Relaxed structures from a DFT study of these cases:
- C on O's site with added H near the interface of amorphous HfO2 on amorphous InGaZn4O7
- C on O's site near the interface of amorphous HfO2 on amorphous InGaZn4O7

They can include metastable forms and reference structures, such as a clean host or a free molecule. Learned potentials proposed many of the starting structures, and made any amorphous part.

A periodic cell (CGa11HHf40In11O156Zn44, charge +4, net moment 1 μB), relaxed in r2SCAN:
264
Lattice="11 0 0 0 11 0 0 0 26.5684" pbc="T T T"
O 4.375 8.548 0.163
O 10.923 7.082 0.511
O 2.923 6.448 0.604
O 9.686 9.475 0.78
In 1.407 2.453 0.874
O 6.74 8.97 0.924
Zn 7.261 7.088 1.027
Zn 0.14 10.741 1.008
O 6.105 5.519 1.278
Zn 2.731 8.336 1.264
O 1.247 4.444 1.418
Zn 5.799 1.749 1.479
In 7.983 10.511 1.51
O 1.754 9.882 1.636
O 5.045 10.944 1.572
Zn 4.337 5.975 1.895
O 10.776 1.518 2.025
Zn 10.069 7.914 2.079
O 7.723 1.421 2.233
Zn 3.217 10.973 2.276
O 2.51 1.783 2.548
Zn 5.52 9.155 2.468
O 8.791 4.091 2.608
Zn 6.814 4.292 2.627
Ga 9.217 2.332 2.726
O 5.282 3.183 2.655
O 8.34 7.242 2.734
O 4.203 7.837 2.748
Zn 1.396 5.204 3.119
O 3.337 5.477 3.623
O 6.938 9.991 3.605
O 0.006 6.457 3.676
Zn 0.863 1.766 3.768
In 3.596 3.19 3.759
O 10.114 9.175 3.843
In 8.912 5.661 4.021
O 3.797 10.56 4.184
Zn 8.089 8.651 4.346
O 1.568 3.525 4.356
Ga 3.593 7.208 4.354
Zn 5.618 0.17 4.452
O 9.812 1.871 4.5
O 6.957 4.803 4.565
Ga 0.27 7.979 4.687
O 2.085 8.3 4.701
Zn 9.963 10.927 4.694
O 4.839 2.058 5.151
O 1.045 0.258 5.291
Ga 2.538 10.021 5.34
Zn 6.229 3.323 5.486
O 8.001 7.16 5.605
Zn 0.772 4.631 5.693
O 4.785 7.372 5.718
O 9.803 4.941 5.84
Zn 6.262 6.152 5.797
Zn 9.368 3.01 6.099
O 8.793 10.388 6.133
O 10.926 7.993 6.493
O 5.817 10.774 6.466
Zn 4.413 1.216 6.825
O 7.586 2.352 6.794
O 1.877 5.74 6.838
Zn 5.176 8.923 6.793
Ga 7.53 0.421 6.949
Ga 0.924 1.317 6.858
O 0.244 3.003 6.943
O 5.391 4.646 6.961
In 9.323 6.656 7.129
O 3.075 9.404 7.056
Zn 10.12 9.614 7.409
Zn 1.873 7.631 7.505
O 2.615 1.028 7.557
Zn 3.651 5.242 7.583
O 10.771 0.387 8.002
Zn 0.847 4.424 8.252
O 6.174 8.128 8.349
O 7.847 5.206 8.395
In 6.391 3.475 8.458
O 5.008 1.9 8.582
O 9.18 8.311 8.597
Ga 2.419 10.361 8.677
O 7.552 0.106 8.76
O 10.539 5.872 8.803
O 3.403 6.879 8.88
O 1.142 8.972 8.864
O 2.572 4.092 9.005
Zn 3.069 2.252 9.36
Zn 4.495 8.32 9.496
Zn 5.616 0.378 9.577
In 6.402 6.297 9.604
Ga 9.15 5.066 9.723
O 4.021 10.162 9.739
Ga 0.042 0.875 9.756
O 10.919 2.83 9.795
In 7.581 9.172 9.766
O 5.146 4.718 9.949
O 1.824 0.677 9.99
In 10.757 7.907 10.036
Zn 8.026 1.145 10.494
O 7.198 2.886 10.481
In 2.884 5.615 10.499
C 10.47 3.651 10.729
H 0.153 4.503 10.918
O 6.072 7.928 10.871
O 9.785 0.421 11.002
O 8.065 5.734 11.085
O 6.742 10.768 11.101
O 3.823 2.006 11.205
O 0.997 6.785 11.229
Zn 5.31 3.276 11.327
O 9.052 8.473 11.268
O 9.839 3.218 11.801
In 3.453 10.936 11.779
Zn 7.913 3.967 11.989
O 2.144 4.53 12.145
O 3.731 6.873 12.094
O 1.734 9.9 12.164
Zn 2.137 8.081 12.326
Ga 5.223 7.876 12.524
Zn 9.211 9.954 12.484
Zn 10.349 1.495 12.636
Zn 2.493 2.638 12.555
Zn 8.26 7.164 12.596
O 4.726 9.578 12.94
Zn 0.724 5.809 13.047
Zn 6.38 10.714 13.039
O 5.119 4.036 13.086
O 1 1.673 13.49
Zn 3.505 5.215 13.452
O 6.395 1.613 13.596
O 6.395 6.968 13.638
O 8.925 0.777 13.671
O 3.692 0.862 13.696
O 9.653 6.395 13.72
O 7.576 9.318 13.785
O 7.997 3.947 13.884
Zn 1.13 10.6 13.873
O 1.505 7.445 14.035
O 10.357 9.735 14.03
Zn 6.291 5.042 14.281
Ga 8.004 2.172 14.454
O 2.95 3.296 14.472
Hf 4.769 2.347 14.567
Zn 10.617 7.912 14.58
O 0.393 4.764 14.664
Zn 4.032 10.452 15.107
Hf 1.056 2.955 15.204
O 3.442 6.041 15.158
Hf 9.446 4.994 15.292
Hf 8.717 10.319 15.333
O 9.783 2.938 15.457
Hf 6.812 7.905 15.544
O 2.095 10.06 15.453
O 7.542 5.826 15.688
Hf 2.505 7.822 15.845
O 4.494 8.646 15.83
O 5.381 4.026 15.855
O 8.835 8.203 15.928
O 4.939 1.056 16.122
O 7.84 1.23 16.074
O 0.541 8.106 16.377
O 6.915 9.832 16.37
O 0.653 1.526 16.544
O 10 10.674 16.745
Hf 3.623 4.825 16.759
O 2.082 3.612 16.872
O 9.892 5.791 17.124
O 5.884 6.988 17.097
Hf 9.523 1.893 17.318
Hf 1.22 10.541 17.3
Hf 6.292 0.467 17.456
Hf 6.726 5.037 17.464
O 8.123 3.635 17.617
O 3.147 6.601 17.569
Hf 10.093 7.744 17.643
O 2.646 9.028 17.771
Hf 4.503 8.171 18.042
O 2.506 0.792 18.228
O 10.605 3.431 18.213
O 4.963 4.474 18.375
Hf 1.346 2.378 18.541
O 5.203 10.081 18.517
O 8.027 0.836 18.654
O 10.75 0.93 18.724
O 8.595 8.701 18.709
O 0.11 9.352 18.701
O 7.787 6.038 18.838
O 5.51 1.711 19.125
Hf 9.48 4.869 19.158
O 2.454 3.951 19.345
O 0.366 6.823 19.258
Hf 9.494 10.524 19.552
O 5.59 7.559 19.728
Hf 4.362 3.367 20.03
Hf 7.692 7.688 20.246
Hf 4.408 10.995 20.18
O 8.706 3.412 20.316
Hf 1.72 5.594 20.289
Hf 1.172 8.736 20.307
O 2.503 10.273 20.408
Hf 7.281 1.906 20.552
O 0.946 2.078 20.604
O 2.756 7.439 20.553
O 10.908 4.646 20.724
O 9.068 0.961 21.009
O 3.557 1.66 20.999
O 8.97 6.344 20.974
O 6.035 3.531 21.075
O 8.689 9.318 21.079
O 0.075 10.345 21.073
O 6.212 0.308 21.208
O 3.681 5.066 21.227
Hf 10.249 2.619 21.497
Hf 4.678 7.334 21.553
O 4.591 9.464 21.654
Hf 1.75 0.633 21.808
O 0.076 7.955 21.994
O 6.693 8.137 22.119
O 1.394 5.856 22.34
O 5.873 5.928 22.527
Hf 10.15 5.883 22.53
O 7.588 2.351 22.659
Hf 9.826 9.833 22.712
Hf 6.196 10.076 22.813
O 10.973 1.13 22.893
O 1.797 3.276 23.015
Hf 6.545 4.077 23.042
O 1.862 9.671 22.966
O 10.26 3.849 23.117
Hf 3.029 4.69 23.161
O 3.594 7.232 23.292
Hf 1.571 7.69 23.438
O 8.108 10.689 23.45
O 8.264 5.399 23.521
O 8.941 8.076 23.623
O 4.656 3.474 23.67
O 2.433 0.986 23.757
Hf 7.114 7.098 23.977
O 5.595 0.517 24.195
Hf 0.567 2.431 24.463
O 10.997 6.656 24.478
O 5.825 8.772 24.521
Hf 7.751 1.387 24.59
O 10.815 9.598 24.589
O 2.501 5.678 24.848
Hf 4.014 1.894 24.909
Zn 9.137 4.02 24.892
Hf 1.846 10.399 24.929
O 9.546 1.952 24.982
O 7.21 3.453 24.989
O 5.617 6.001 25.139
O 2.178 8.395 25.276
Hf 3.982 7.144 25.399
O 2.372 2.885 25.639
Hf 9.86 8.067 25.561
O 10.95 4.047 25.693
O 3.608 0.015 25.815
O 8.119 7.127 25.846
O 0.81 0.83 26.022
Hf 5.466 10.14 26.114
O 7.213 0.307 26.247
Zn 5.918 4.345 26.228
Hf 1.074 5.609 26.336
O 5.103 2.568 26.418

A periodic cell (CGa11HHf40In11O156Zn44, charge +5), relaxed in r2SCAN:
264
Lattice="11 0 0 0 11 0 0 0 26.5684" pbc="T T T"
O 4.47 8.567 0.082
O 0.02 7.084 0.526
O 3.026 6.433 0.598
In 1.54 2.469 0.805
O 9.798 9.472 0.802
O 6.877 8.948 0.852
Zn 0.247 10.747 1.004
Zn 7.396 7.083 1.065
O 6.26 5.513 1.26
Zn 2.893 8.341 1.281
Zn 5.969 1.771 1.381
O 1.389 4.437 1.413
O 1.91 9.909 1.532
In 8.085 10.514 1.505
O 5.236 10.96 1.454
Zn 4.494 5.946 1.865
O 10.918 1.526 1.981
Zn 3.4 0.013 2.103
Zn 10.247 7.94 2.123
O 7.86 1.44 2.235
O 2.686 1.798 2.435
Zn 5.658 9.202 2.425
O 5.412 3.234 2.501
O 8.966 4.102 2.6
Zn 6.985 4.298 2.615
Ga 9.368 2.34 2.719
O 8.505 7.271 2.746
O 4.393 7.823 2.699
Zn 1.575 5.215 3.104
O 7.139 9.986 3.547
O 3.505 5.488 3.606
O 0.199 6.487 3.644
Zn 1.043 1.762 3.663
In 3.775 3.185 3.679
O 10.327 9.186 3.886
In 9.094 5.686 4.012
O 4.086 10.542 3.957
O 1.755 3.492 4.3
Ga 3.793 7.224 4.316
Zn 8.281 8.662 4.344
Zn 5.86 0.259 4.365
O 10 1.877 4.487
O 7.129 4.898 4.511
O 2.297 8.344 4.636
Ga 0.491 7.969 4.705
Zn 10.142 10.946 4.693
O 5.059 2.097 5.039
Ga 2.805 10.091 5.133
O 1.322 0.329 5.166
Zn 6.39 3.422 5.451
Zn 0.933 4.61 5.613
O 8.273 7.241 5.669
O 9.998 4.966 5.801
O 4.926 7.317 5.774
Zn 6.622 6.211 5.927
Zn 9.593 3.058 6.083
O 9.018 10.444 6.198
O 6.117 10.893 6.363
O 0.125 7.931 6.504
Ga 1.205 1.438 6.684
O 7.812 2.483 6.734
O 2.11 5.652 6.723
Zn 5.382 9.052 6.701
Zn 4.682 1.3 6.763
O 3.502 9.786 6.818
Ga 7.773 0.589 6.912
O 5.594 4.706 6.856
O 0.479 3.077 6.956
Zn 4.026 5.811 7.022
In 9.527 6.564 7.254
Zn 10.479 9.644 7.315
O 2.849 1.284 7.517
O 0.07 0.483 7.82
Zn 1.651 7.376 7.777
Zn 1.283 4.464 8.179
O 7.931 5.564 8.271
O 6.351 8.299 8.307
In 6.728 3.697 8.419
Ga 2.726 10.524 8.402
O 5.251 2.107 8.464
O 3.461 6.957 8.604
O 0.035 5.928 8.686
O 1.497 9.157 8.731
O 7.727 0.339 8.766
O 9.735 8.527 8.771
In 7.919 9.344 9.18
Zn 3.392 2.336 9.299
Zn 4.627 8.373 9.294
Zn 5.798 0.634 9.549
Ga 0.273 1.063 9.537
O 4.268 10.267 9.488
O 2.536 4.042 9.551
O 2.023 0.702 9.94
O 10.836 2.902 9.9
In 6.986 6.454 9.901
O 5.604 4.727 9.98
In 3.73 5.618 10.211
O 7.408 2.933 10.389
Ga 10.4 6.017 10.389
In 0.198 9.212 10.367
O 10.129 0.084 10.628
Zn 8.254 1.196 10.736
O 5.213 7.211 10.755
C 0.483 3.415 10.877
O 7.898 8.215 10.963
O 4.12 1.926 11.148
O 8.713 5.697 11.082
O 6.663 0.177 11.21
Zn 5.62 3.259 11.345
O 0.279 4.557 11.338
O 0.091 7.407 11.327
H 1.18 2.776 11.41
In 3.511 10.683 11.461
Zn 8.52 3.871 11.722
O 1.76 9.598 11.969
Zn 6.826 9.342 12.053
O 3.232 6.305 12.174
Zn 1.773 7.62 12.31
O 4.866 9.376 12.313
Zn 2.819 2.064 12.548
O 9.013 2.082 12.481
Zn 10.264 0.636 12.594
Zn 8.486 7.082 12.565
Ga 4.775 7.546 12.58
Zn 6.141 0.502 13.097
O 1.038 1.43 13.069
O 5.061 4.108 13.099
O 6.545 7.118 13.349
O 4.139 0.748 13.566
O 8.193 4.405 13.629
Zn 3.387 5.053 13.68
O 10.297 10.062 13.731
O 7.468 10.183 13.678
Zn 1.285 10.502 13.849
Zn 6.416 5.188 13.916
O 6.58 2.1 14.082
O 2.747 3.173 14.133
O 1.425 7.407 14.137
O 9.493 6.863 14.158
Ga 8.345 2.605 14.252
O 4.296 7.686 14.395
Zn 10.758 8.278 14.562
Hf 4.751 2.541 14.747
Hf 0.813 2.515 14.932
O 10.73 4.305 14.918
Zn 0.897 5.742 15.083
O 9.707 1.784 15.246
Hf 8.728 10.203 15.206
Zn 4.079 10.584 15.156
O 2.369 9.678 15.255
Hf 9.033 5.377 15.425
O 2.829 5.583 15.477
Hf 6.143 7.849 15.456
O 1.09 0.762 15.659
O 6.981 5.914 15.787
Hf 2.779 7.705 15.806
O 7.965 8.535 15.848
O 4.959 4.07 15.997
O 8.047 3.592 16.148
O 5.519 9.713 16.076
O 7.663 0.541 16.29
O 4.75 1.267 16.29
O 10.467 9.337 16.292
O 0.885 7.103 16.521
O 1.717 3.23 16.676
O 4.774 7.187 16.89
Hf 1.264 10.394 17.108
Hf 3.236 4.516 17.198
Hf 8.851 1.963 17.322
O 9.569 5.932 17.311
Hf 6.56 4.596 17.427
Hf 5.965 0.188 17.492
O 2.641 8.856 17.599
Hf 10.435 7.737 17.74
O 10.441 0.767 17.967
O 2.192 0.762 18.151
O 10.197 3.33 18.216
O 2.87 6.129 18.324
Hf 0.99 2.273 18.468
O 7.596 3.175 18.543
O 4.867 4.211 18.456
Hf 4.084 7.884 18.626
O 7.769 0.558 18.727
O 8.739 8.637 18.714
O 5.038 9.82 18.75
O 7.423 5.83 18.769
O 0.239 9.457 18.762
O 2.358 3.744 19.112
O 5.294 1.496 19.152
Hf 9.135 4.785 19.279
O 0.507 7.033 19.407
Hf 9.471 10.497 19.541
O 5.643 7.406 19.843
Hf 4.244 3.163 20.097
Hf 1.829 5.572 20.117
Hf 7.687 7.698 20.175
Hf 7.29 1.957 20.434
O 2.544 10.246 20.429
Hf 4.498 10.909 20.387
O 0.828 1.935 20.458
O 2.952 7.532 20.483
Hf 1.167 8.755 20.456
O 10.94 4.634 20.586
O 9.177 1.196 20.677
O 9.039 6.387 20.744
O 8.59 3.674 20.842
O 3.498 1.558 21.141
O 5.936 3.425 21.053
O 3.561 4.881 21.138
O 8.521 9.475 21.118
O 10.991 10.348 21.068
O 6.312 0.361 21.264
Hf 10.28 2.685 21.541
Hf 4.808 7.392 21.727
Hf 1.736 0.616 21.802
O 4.753 9.456 21.83
O 10.979 7.944 22.067
O 6.815 8.006 22.108
O 1.434 5.915 22.232
Hf 10.206 5.856 22.381
O 5.801 5.87 22.624
O 7.611 2.273 22.666
Hf 9.933 9.807 22.818
Hf 6.577 10.031 22.761
O 10.963 1.149 22.872
O 1.784 3.219 22.888
Hf 6.648 4.043 22.922
O 1.782 9.623 22.891
Hf 3.025 4.635 23.116
O 10.359 3.919 23.159
O 8.331 5.483 23.307
O 3.572 7.225 23.305
Hf 1.539 7.634 23.494
O 8.336 10.824 23.491
O 4.699 3.459 23.584
O 2.462 0.939 23.72
O 8.878 8.243 23.762
Hf 7.181 7.036 24.065
O 5.763 0.463 24.161
Hf 0.629 2.416 24.458
O 10.968 6.639 24.462
O 6.021 8.78 24.453
Hf 7.813 1.47 24.614
O 10.905 9.576 24.642
Hf 4.144 1.854 24.81
O 2.48 5.664 24.799
O 7.336 3.588 24.908
Zn 9.255 4.09 24.899
Hf 1.939 10.386 24.936
O 9.628 2.018 25.001
O 5.664 6.05 25.21
O 2.22 8.377 25.272
Hf 4 7.121 25.405
O 2.496 2.864 25.539
Hf 9.899 8.056 25.62
O 3.721 0 25.744
O 0.07 4.026 25.721
O 8.253 6.934 25.868
O 0.905 0.822 25.99
Hf 5.614 10.134 26.026
O 7.346 0.323 26.242
Zn 6.03 4.365 26.209
O 5.285 2.54 26.272
Hf 1.147 5.606 26.362

A periodic cell (CGa11HHf40In11O156Zn44, charge +5), relaxed in r2SCAN:
264
Lattice="11 0 0 0 11 0 0 0 26.5684" pbc="T T T"
O 4.376 8.576 0.139
O 10.986 7.112 0.52
O 2.975 6.428 0.562
O 9.72 9.479 0.819
In 1.5 2.44 0.886
O 6.757 8.96 0.922
Zn 0.182 10.746 1.005
Zn 7.312 7.087 1.059
O 6.154 5.518 1.307
Zn 2.777 8.319 1.294
O 1.298 4.434 1.399
Zn 5.861 1.748 1.466
In 8 10.487 1.546
O 1.786 9.868 1.631
O 5.115 10.939 1.594
Zn 4.371 5.943 1.891
O 10.844 1.507 2.011
Zn 10.174 7.919 2.13
O 7.752 1.383 2.304
Zn 3.275 10.93 2.261
O 2.595 1.741 2.524
Zn 5.557 9.118 2.5
O 8.857 4.026 2.585
Zn 6.881 4.257 2.627
O 5.339 3.165 2.652
O 8.428 7.207 2.72
O 4.231 7.791 2.742
Ga 9.275 2.268 2.751
Zn 1.449 5.149 3.121
O 3.388 5.418 3.609
O 7.028 9.918 3.619
Zn 0.93 1.676 3.737
O 0.083 6.407 3.703
In 3.666 3.142 3.765
O 10.205 9.08 3.934
In 8.992 5.599 3.982
O 3.927 10.459 4.13
O 1.634 3.437 4.323
Zn 8.165 8.553 4.345
Zn 5.721 0.164 4.419
Ga 3.651 7.134 4.366
O 9.884 1.734 4.509
O 7.04 4.73 4.565
O 2.155 8.24 4.695
Ga 0.355 7.878 4.79
Zn 10.037 10.81 4.804
O 4.91 1.991 5.146
O 1.19 0.206 5.24
Ga 2.654 9.945 5.289
Zn 6.302 3.257 5.476
O 8.13 7.06 5.587
Zn 0.85 4.536 5.663
O 9.897 4.782 5.737
O 4.883 7.293 5.693
Zn 6.379 6.077 5.828
Zn 9.461 2.898 6.091
O 8.954 10.24 6.317
O 5.952 10.742 6.429
O 10.996 7.84 6.603
Zn 5.255 8.906 6.678
Zn 4.55 1.143 6.846
Ga 1.087 1.271 6.77
O 7.702 2.241 6.794
O 1.99 5.634 6.763
O 0.353 2.915 6.937
Ga 7.647 0.329 6.97
O 5.45 4.557 6.952
O 3.233 9.51 7.017
In 9.378 6.356 7.115
Zn 3.746 5.248 7.474
O 2.733 1.089 7.62
Zn 10.291 9.408 7.59
O 10.952 0.312 7.92
Zn 1.54 7.255 7.908
Zn 1.072 4.295 8.204
O 7.903 5.146 8.164
O 6.267 8.143 8.218
In 6.594 3.449 8.426
O 5.21 1.854 8.596
O 10.863 5.771 8.603
Ga 2.527 10.321 8.592
O 7.61 0.031 8.818
O 9.244 7.947 8.821
O 3.366 6.86 8.916
O 2.811 4.076 8.996
O 1.134 9.036 9.034
Zn 3.322 2.255 9.285
Zn 4.585 8.281 9.315
In 6.728 6.264 9.403
Zn 5.698 0.306 9.639
Ga 0.195 0.935 9.597
In 7.682 9.117 9.693
O 4.106 10.139 9.674
O 0.249 2.878 9.757
O 1.917 0.577 10.046
Ga 9.973 6.584 9.983
O 5.411 4.777 10.1
Zn 8.113 1.13 10.454
O 7.317 2.868 10.492
In 3.368 5.477 10.523
C 10.866 3.622 10.705
H 0.228 4.65 10.682
O 6.227 7.849 10.677
O 9.949 0.409 10.807
O 8.452 5.949 10.884
In 0.261 9.016 11.018
O 3.886 2.067 11.207
O 0.262 6.94 11.245
O 6.823 10.837 11.283
O 9.062 8.813 11.412
Zn 5.511 3.223 11.469
O 10.116 3.265 11.645
Zn 8.226 4.169 11.63
In 3.334 10.985 11.648
O 2.121 4.679 12.052
O 3.866 6.732 12.22
Ga 5.379 7.777 12.28
O 1.712 9.754 12.294
Zn 2.481 2.78 12.4
O 4.57 9.402 12.429
Zn 10.325 1.371 12.478
Zn 8.461 7.202 12.477
Zn 8.344 10.194 12.531
Zn 0.736 5.912 12.966
O 4.999 4.088 13.167
Zn 2.985 8.382 13.236
Zn 5.835 10.916 13.178
O 0.995 1.63 13.274
O 6.639 7.062 13.41
O 8.867 0.843 13.545
O 8.08 4.064 13.532
O 3.973 0.625 13.638
Zn 3.403 5.244 13.606
O 6.345 1.843 13.708
O 9.732 6.59 13.762
Zn 1.024 10.71 13.913
Zn 6.389 5.052 13.999
O 10.257 9.779 14.018
O 1.599 7.361 14.087
O 7.133 9.684 14.112
O 2.812 3.091 14.316
Ga 8.012 2.276 14.362
O 0.264 4.59 14.432
Zn 10.815 8.023 14.56
Hf 4.68 2.426 14.7
O 4.232 8.437 15.021
Hf 0.905 2.824 15.071
Hf 9.369 5.125 15.139
Hf 8.78 10.28 15.312
Zn 3.911 10.412 15.306
O 9.426 3.046 15.433
O 3.241 5.766 15.443
Hf 6.582 7.925 15.378
O 7.344 5.752 15.549
O 1.983 10.174 15.454
O 8.512 8.255 15.862
O 5.179 3.887 16.045
O 7.813 1.026 16.063
O 0.087 1.24 16.091
Hf 2.518 7.568 16.106
O 4.809 1.011 16.19
O 0.562 8.185 16.427
O 1.971 3.248 16.736
O 6.228 9.566 16.73
O 9.741 5.925 16.911
O 5.613 6.957 16.929
O 9.802 10.104 16.995
Hf 3.384 4.628 17.098
Hf 0.903 10.538 17.146
Hf 9.266 2.068 17.335
Hf 6.614 5.098 17.423
Hf 6.195 0.54 17.539
Hf 9.945 7.886 17.598
O 3.149 8.859 17.565
O 7.937 3.63 17.67
O 2.495 6.26 17.861
O 2.179 0.746 18.025
O 10.56 3.517 18.05
Hf 4.99 8.499 18.069
O 10.594 0.98 18.538
O 4.945 4.624 18.498
Hf 1.202 2.361 18.561
O 7.944 0.901 18.673
O 7.771 6.146 18.74
O 8.537 8.768 18.813
O 0.232 9.316 18.84
O 5.314 10.307 18.892
O 2.474 3.942 19.14
Hf 9.511 5.029 19.085
O 10.986 6.649 19.065
O 5.474 1.836 19.188
Hf 9.472 10.569 19.578
O 5.655 7.624 19.771
Hf 1.698 5.75 19.949
Hf 4.361 3.487 20.107
O 8.731 3.523 20.269
Hf 7.717 7.728 20.349
Hf 4.473 0.169 20.463
O 2.67 7.538 20.536
Hf 1.246 9.011 20.547
O 2.532 10.533 20.485
Hf 7.292 2.048 20.564
O 0.839 2.138 20.554
O 10.962 4.681 20.649
O 9.05 1.073 20.96
O 8.947 6.331 20.976
O 3.507 1.868 21.081
O 6.049 3.645 21.113
O 0.011 10.534 21.105
O 3.582 5.128 21.16
O 8.646 9.43 21.161
O 6.222 0.542 21.432
Hf 10.175 2.743 21.52
Hf 4.665 7.407 21.586
O 4.645 9.554 21.749
Hf 1.715 0.868 21.879
O 0.015 8.043 22.011
O 6.694 8.172 22.162
O 1.359 5.931 22.265
Hf 10.204 5.918 22.479
O 5.823 5.995 22.515
O 7.702 2.532 22.67
Hf 9.848 9.946 22.788
O 1.716 3.194 22.937
O 1.793 9.699 22.877
Hf 6.315 10.12 22.888
O 10.922 1.206 22.956
O 10.255 3.951 23.134
Hf 6.519 4.176 23.072
Hf 2.89 4.688 23.07
O 3.584 7.324 23.283
Hf 1.539 7.706 23.442
O 8.249 5.489 23.515
O 8.165 10.852 23.498
O 4.591 3.547 23.642
O 2.532 0.976 23.747
O 8.871 8.267 23.732
Hf 7.131 7.154 24.043
O 5.633 0.583 24.248
Hf 0.495 2.493 24.534
O 10.958 6.718 24.45
O 5.885 8.853 24.552
O 10.852 9.653 24.631
Hf 7.737 1.497 24.657
O 2.449 5.725 24.762
Hf 4.037 1.953 24.912
Zn 9.103 4.17 24.903
Hf 1.879 10.435 24.911
O 7.188 3.54 25.012
O 9.526 2.058 25.076
O 5.628 6.05 25.144
O 2.196 8.44 25.248
Hf 3.971 7.17 25.384
O 2.349 2.945 25.6
Hf 9.872 8.116 25.602
O 10.918 4.141 25.681
O 3.615 0.072 25.852
O 8.172 7.091 25.88
O 0.834 0.86 26.005
Hf 5.476 10.188 26.151
O 7.237 0.367 26.297
Zn 5.915 4.396 26.267
Hf 1.101 5.626 26.345
O 5.105 2.611 26.436
